According to HSE, NiY2P (Amm2) has a calculated band gap of 0.00 eV.